DFT results

CaSnF6 (R-3) | G0W0 with the Bethe-Salpeter equation (from r2SCAN) | calculated optical gap by G0W0 and the Bethe-Salpeter equation: 8.27 eV | energy of the lowest direct exciton by G0W0 and the Bethe-Salpeter equation: 8.29 eV | calculated binding energy of the exciton that the optical gap counts: 2.39 eV
orthorhombic Ti3SnO8 (Immm, no. 71) | G0W0 with the Bethe-Salpeter equation (from r2SCAN) | calculated optical gap by G0W0 and the Bethe-Salpeter equation: 3.19 eV | energy of the lowest direct exciton by G0W0 and the Bethe-Salpeter equation: 3.19 eV | calculated binding energy of the exciton that the optical gap counts: 0.27 eV
trigonal SrBi2O6 (P-31m, no. 162) | G0W0 with the Bethe-Salpeter equation (from r2SCAN) (remark: estimated for the indirect exciton, with the direct one at 2.94 eV) | calculated optical gap by G0W0 and the Bethe-Salpeter equation: 2.71 eV; vs measured: optical gap 1.93 eV (diffuse reflectance)
monoclinic Ir3Si5 (P2_1/c, no. 14) | G0W0 with the Wannier-Mott model (from r2SCAN) (remark: with the binding by the Wannier-Mott model) | calculated optical gap by G0W0 and the Bethe-Salpeter equation: 1.28 eV | energy of the lowest direct exciton by G0W0 and the Bethe-Salpeter equation: 1.31 eV; vs measured: band gap 1.2 eV (monoclinic, 300 K, indirect)
jeppeite (potassium hexatitanate) | G0W0 with the Bethe-Salpeter equation (from r2SCAN) | calculated optical gap by G0W0 and the Bethe-Salpeter equation: 3.92 eV | energy of the lowest direct exciton by G0W0 and the Bethe-Salpeter equation: 3.98 eV | calculated binding energy of the exciton that the optical gap counts: 0.85 eV; vs measured: band gap 3.5 eV (powder)
trigonal Ba3SrTa2O9 (P-3m1, no. 164) | G0W0 with the Bethe-Salpeter equation (from r2SCAN) | calculated optical gap by G0W0 and the Bethe-Salpeter equation: 4.71 eV | energy of the lowest direct exciton by G0W0 and the Bethe-Salpeter equation: 4.78 eV | calculated binding energy of the exciton that the optical gap counts: 0.85 eV
triclinic Hf3SnO8 (P1, no. 1) | G0W0 with the Bethe-Salpeter equation (from r2SCAN) | calculated optical gap by G0W0 and the Bethe-Salpeter equation: 5.30 eV | energy of the lowest direct exciton by G0W0 and the Bethe-Salpeter equation: 5.31 eV | calculated binding energy of the exciton that the optical gap counts: 0.50 eV
monoclinic YHfF7 (P2_1, no. 4) | G0W0 with the Bethe-Salpeter equation (from r2SCAN) | calculated optical gap by G0W0 and the Bethe-Salpeter equation: 9.51 eV | energy of the lowest direct exciton by G0W0 and the Bethe-Salpeter equation: 9.56 eV | calculated binding energy of the exciton that the optical gap counts: 2.19 eV